Calculated properties

compound, case, theory, remark, "E_form^eff (T = 300 °C, vs. bulk crystal at exact stoichiometry) [eV]"
the Ti vacancy on Si/Ti-terminated C54 TiSi2(100), "ideal cut, with a the shortest axis and c the longest", r2SCAN, not checked against measurements; may depend on the cell's size; may not be converged with the cell's size; this ideal face wouldn't be stable in equilibrium, -1.11